1. Sc3Mn2Sn7 (space group Cmmm): PBE magnetic moment 0.34 Bohr magnetons per atom
2. MnRh (space group Pm3̄m, cubic): revPBE magnetic moment 2.05 Bohr magnetons per atom
3. YNi₂B (space group P6₂22, hexagonal): PBE magnetic moment 0.00 Bohr magnetons per atom
4. sarcopside Fe₃P₂O₈ (space group P2₁/c, monoclinic): r2SCAN magnetic moment 0.00 Bohr magnetons per atom
5. TiNbO₄ (space group I4̄m2, tetragonal), [110] axis strained by +1.6%, remaining dimensions unchanged: TPSS magnetic moment 0.11 Bohr magnetons per atom
6. Ni4MnCu3 (space group I4/mmm), +1.5% biaxial strain in the (001) plane: PBE magnetic moment 0.60 Bohr magnetons per atom
7. Fe₂GaO₄ (space group Imma, orthorhombic): PBEsol magnetic moment 0.08 Bohr magnetons per atom; vs measured: Fe2GaO4 (spinel, Fd-3m): saturation moment per atom 0.667 μB (slowly cooled)
8. CuFeNi₆ (space group Cmmm, orthorhombic): PBEsol magnetic moment 0.76 Bohr magnetons per atom
9. Na₄CuPdF₈ (space group P1̄, triclinic), (001) biaxial strain, ε = -1.2%: PBEsol magnetic moment 0.07 Bohr magnetons per atom
10. Co₆PtNi (space group P6̄m2, hexagonal), +2% [112̄0] uniaxial strain: PBEsol magnetic moment 1.37 Bohr magnetons per atom
11. Na₅Ni₉O₁₆ (space group P2/m, monoclinic): r2SCAN magnetic moment 0.17 Bohr magnetons per atom
12. calcite-type iron carbonate, (112̄0) biaxial strain, ε = -2%: PBEsol magnetic moment 0.80 Bohr magnetons per atom
13. Rb₆NiHgBi₄ (space group Pmmn, orthorhombic): PBE magnetic moment 0.00 Bohr magnetons per atom
14. Ba₂FeVO₆ (space group Pmm2, orthorhombic): HSE06 magnetic moment 0.50 Bohr magnetons per atom
15. BaFe₂Cr₂O₈ (space group R3̄, rhombohedral): r2SCAN magnetic moment 0.00 Bohr magnetons per atom
16. WVS₄ (space group P6̄m2, hexagonal), -0.5% [11̄00] uniaxial strain: PBE magnetic moment 0.13 Bohr magnetons per atom
17. VSnS4 (space group P2/m), +1.6% uniaxial strain along [001], other dimensions held: r2SCAN magnetic moment 0.16 Bohr magnetons per atom
18. Mg₂Mn₃AlSe₈ (space group R3̄m, rhombohedral), (112̄0) biaxial strain, ε = +2%: PBE magnetic moment 0.86 Bohr magnetons per atom
19. LiCu₂VO₃ (space group Pnnm, orthorhombic): PBE+U magnetic moment 0.00 Bohr magnetons per atom
20. A-gadolinium oxide, [11̄00] axis strained by -4.5%, remaining dimensions unchanged: optB86b-vdW+U magnetic moment 2.80 Bohr magnetons per atom
21. CoAu (space group R3̄m, rhombohedral), same cell size and shape as AgAu: PBEsol magnetic moment 0.95 Bohr magnetons per atom
22. CoPt2Ni (space group Cm): PBE magnetic moment 0.81 Bohr magnetons per atom
23. spinel cobalt orthotitanate (space group Fd3̄m, cubic): WC magnetic moment 0.86 Bohr magnetons per atom
24. Fe₃Co₂Ni (space group P4/mmm, tetragonal), -3.6% equibiaxial strain in (001), other strain components zero: AM05 magnetic moment 1.98 Bohr magnetons per atom